DFT results

## In8Ga3N11 (P21)
r²SCAN results
r2SCAN high-frequency relative permittivity: 7.70

## Tl2In2SeS3 (C2/c)
r²SCAN results
r2SCAN high-frequency relative permittivity: 6.79

## Cs2Rb2PdTe2Cl2 (Cmmm)
r²SCAN results
r2SCAN high-frequency relative permittivity: 4.93

## orthorhombic SiS2
r²SCAN results
r2SCAN high-frequency relative permittivity: 3.93

## NaCa4B3N6 (R-3m)
r²SCAN results
r2SCAN high-frequency relative permittivity: 3.95

## tetragonal SrTiO3 (I4/mcm)
r²SCAN results
r2SCAN high-frequency relative permittivity: 5.65
experiment: SrTiO3 (Pm-3m): electronic permittivity 6.1 (from refractive index squared)

## Lu16O23 (P1)
r²SCAN results
r2SCAN high-frequency relative permittivity: 4.37

## Ti3MoTe3O2F16 (P1)
r²SCAN results
r2SCAN high-frequency relative permittivity: 3.44

## CaAlSiN3 (Cc)
r²SCAN results
r2SCAN high-frequency relative permittivity: 4.40

## Hf3Zr5O15 (P1)
r²SCAN results
r2SCAN high-frequency relative permittivity: 5.63

## Si20S39 (P1)
r²SCAN results
r2SCAN high-frequency relative permittivity: 5.10

## Zn12Sn12BiAs6P17 (P1)
r²SCAN results
r2SCAN high-frequency relative permittivity: 11.63